Simulation summary

Q: What does RPBE give for NiAl (CsCl structure) Σ3 (111)[1-10] STGB containing W substituted for Al (1.76 solute atoms per nm²) (remark: not checked against measurements)?
A: The segregation energy from the same sort of site in bulk NiAl (negative if bound) (most stable site) is -0.57 eV.